First-principles data

Calculations on SrMg2SbBi (space group P3m1) with LDA yield a B0 of 42 GPa.

Calculations on MgHfAg4 (space group Cmmm) with HSE06 yield a B0 of 99 GPa.